juangodoyite Na2Cu(CO3)2 (P21/c) by r2SCAN -> net magnetic moment μ 0.09 Bohr magnetons per atom
benavidesite (Pb₄MnSb₆S₁₄) by r2SCAN -> minimum manganese–sulfur bond distance d_min 2.44 angstrom, minimum antimony–sulfur bond distance d_min 2.45 angstrom, minimum lead–sulfur bond distance d_min 2.88 angstrom
nickel gallium boride (Ni₃GaB) (P6₃/mmc) by r2SCAN -> electron occupation of the 3d subshell per nickel atom 8.8, barycentre of the filled part of the Ni 3d band referenced to the Fermi energy -2.08 eV, electron occupation of the 4s subshell per gallium atom 1.3, barycentre of the filled part of the Ga 4s band referenced to the Fermi energy -7.30 eV, electron occupation of the 4p subshell per gallium atom 2.5, barycentre of the filled part of the Ga 4p band referenced to the Fermi energy -3.77 eV
CaRuPd2Ga4 (R-3m) by r2SCAN -> main component V_zz of the EFG tensor at Ca 0.80 ×10²¹ V/m², EFG asymmetry parameter η at the Ca site 0.00, abs(C_Q) for Ca 0.791 MHz, Ca NQR frequency ν_NQR (highest line) 0.169 MHz, main component V_zz of the EFG tensor at Pd -0.93 ×10²¹ V/m², EFG asymmetry parameter η at the Pd site 0.00
Ba5Nb4O15 (P-3m1) by r2SCAN -> ab-plane effective electron mass 1.1 m₀, electron effective mass along the c axis 15 m₀
HgZn(AsO4)(OH) (Pnma) by r2SCAN -> density of states effective mass for electrons 0.40 m₀, effective DOS N_c (T = 300 K) 6.3e+18 per cm³, energy separation between the two lowest conduction bands 1.96 eV, hole effective mass m_p* 3.2 m₀, m*_DOS,h 3.0 m₀, valence-band effective DOS at 300 K 1.3e+20 per cm³
Sr₂Cu₄Al₅ intermetallic (Fmmm) by r2SCAN -> single-crystal elastic constant C11 129 GPa, single-crystal elastic constant C12 42.3 GPa, single-crystal elastic constant C13 76.0 GPa, single-crystal elastic constant C22 82.3 GPa, single-crystal elastic constant C23 42.1 GPa, single-crystal elastic constant C33 86.4 GPa
SrAs₂S₄ (P1) by r²SCAN+SOC -> VB spin splitting 21 meV, spin-orbit-induced spin splitting in the conduction band 19 meV